Compound & Space group & Case & Functional & Remark & Result \\
\hline
At$_2$Zn & P6$_3$mc & - & rev-vdW-DF2 & - & hole mass (harmonic mean over directions) 0.477 m_e \\
monoclinic AlNbO4 & C2/m & +1.5% uniaxial strain along [010], other dimensions held & r2SCAN meta-GGA & doubtful & hole mass (harmonic mean over directions) 3.080 m_e \\
Mg$_4$O$_5$Sn & I4 & - & r2SCAN meta-GGA & - & hole mass (harmonic mean over directions) 1.117 m_e \\
Ca$_3$STe$_2$ & P$\bar{3}$m1 & - & DFT-LDA & - & hole mass (harmonic mean over directions) 0.349 m_e; shear modulus (Hill average) 33.15 GPa; Young's modulus (Hill average) 81.60 GPa; elastic constant C11 91.22 GPa; elastic constant C12 26.83 GPa \\
Cs$_2$PbS$_4$Zn$_2$ & C2/m & +1.6% equibiaxial strain in (001), other strain components zero & SCAN & - & hole mass (harmonic mean over directions) 1.248 m_e \\
orthopyroxene magnesium metagermanate & - & (001) plane strained biaxially by -0.75% & GGA-PBEsol & doubtful & hole mass (harmonic mean over directions) 6.134 m_e \\
CuF$_4$Pb & C2/m & - & LAK & doubtful & hole mass (harmonic mean over directions) 1.757 m_e \\
CuAgSc2S3Te & Cm & on the lattice of CuAgAl2S3Te & MS2 & - & hole mass (harmonic mean over directions) 0.876 m_e \\
calcium thioaluminate & I4/m & - & r2SCAN meta-GGA & doubtful & hole mass (harmonic mean over directions) 1.332 m_e \\
C$_6$H$_4$BCl$_3$N$_2$Se & C2/m & at p = 6 GPa & TASK & - & hole mass (harmonic mean over directions) 1.495 m_e \\
C$_{12}$H$_{10}$Cl$_2$HgN$_2$O$_4$ & P$\bar{1}$ & - & HSE06+D3(BJ) & doubtful & hole mass (harmonic mean over directions) 2.030 m_e \\
C9H9NO2 & P-1 & -1.2% biaxial strain in the (001) plane & rVV10 & doubtful & hole mass (harmonic mean over directions) 6.807 m_e \\
Cu4I3Cl & P-43m & -1.5% biaxial strain in the (001) plane, other dimensions held & r2SCAN meta-GGA & - & hole mass (harmonic mean over directions) 0.572 m_e; energy relative to the unstrained cell 4.612 meV/atom; mean in-plane stress, positive in tension -1.618 GPa \\
Ge$_2$HgO$_5$ & P$\bar{1}$ & - & r2SCAN meta-GGA & doubtful & hole mass (harmonic mean over directions) 2.940 m_e \\
Ca$_2$CrIO$_3$ & P4/nmm & - & MGGAC & - & hole mass (harmonic mean over directions) 3.825 m_e; largest spin moment on one atom 2.787 μB \\
Cd1 Hg1 Pb1 S4 Zn1 & No. 8 & - & PBEsol+D3(BJ) & doubtful & hole mass (harmonic mean over directions) 1.364 m_e \\
AlMnSi & Pnma & - & GGA-PBEsol & doubtful & hole mass (harmonic mean over directions) 1.177 m_e \\
MoO$_8$V$_2$ & Cmm2 & (010) plane strained biaxially by +1% & r2SCAN meta-GGA & - & hole mass (harmonic mean over directions) 2.002 m_e; energy relative to the unstrained cell 1.267 meV/atom; mean in-plane stress, positive in tension 1.768 GPa \\
tin(II) bromide & Pnma & +1.5% [001] uniaxial strain & DFT-LDA & doubtful & hole mass (harmonic mean over directions) 0.808 m_e \\
scandium niobate & Cmmm & -1.6% [100] uniaxial strain & DFT-LDA & - & hole mass (harmonic mean over directions) 1.912 m_e; energy relative to the unstrained cell 4.390 meV/atom; uniaxial stress, positive in tension -7.517 GPa \\
Sr4Ca2SnGeSe8 & C2/m & - & GGA-PBEsol & doubtful & hole mass (harmonic mean over directions) 0.763 m_e \\
Sn4Cd4Te3Se5 & Cmm2 & - & r2SCAN+rVV10 & - & hole mass (harmonic mean over directions) 0.286 m_e \\
WMoAs2Br2 & P3m1 & +2% biaxial strain in the (0001) plane & r2SCAN+rVV10 & - & hole mass (harmonic mean over directions) 4.511 m_e; energy relative to the unstrained cell 9.363 meV/atom; mean in-plane stress, positive in tension 3.614 GPa \\
titanium orthosilicate & I4$_1$/a & +3% [110] uniaxial strain & revTPSS & doubtful & hole mass (harmonic mean over directions) 1.346 m_e \\